DFT results

Task: estimate the r2SCAN result for Mg replacing Ti at the Si-terminated 3C-SiC(111)/C54 TiSi<sub>2</sub>(001) coincidence interface (one solute atom per 0.59 nm², matched at 3:7 surface cells, rotated by 10.7°, SiC strained by 1.6% and 1%, with a the shortest axis and c the longest) (remark: not checked against measurements; an idealized interface, with no sites tried inside the SiC).
Answer: surface segregation energy of a substitutional solute from bulk TiSi<sub>2</sub> onto the TiSi<sub>2</sub> fracture surface (< 0 when bound) -2.41 eV